Computed values

Calculations on MnPt9Au2 (P4/mmm) (+1.5% biaxial strain in the (100) plane, other dimensions held) with OFR2 yield a net moment of 0.38 μB/atom.